## m-hafnium oxide, complex formed by a C atom occupying an O lattice site and a Si atom occupying a Hf lattice site, most stable geometry for each charge state
HSE06 results
remark: not checked against measurements
minimum eigenvalue of the elastic dipole tensor P(q = +2), electron chemical potential at the VBM (positive for a defect that expands the host): -9.0 eV
middle eigenvalue of the elastic dipole tensor, charge state +2, E_F at the valence band maximum (positive for lattice expansion): -3.0 eV
elastic dipole tensor, max. principal value (q = +2, E_F at VBM, > 0 for expansion): 4.8 eV